LuSc₃S₄F₄ (No. 107) by DFT (r2SCAN) → frequency of the lowest Γ-point optical mode (negative values denote imaginary frequencies) 97.82 1/cm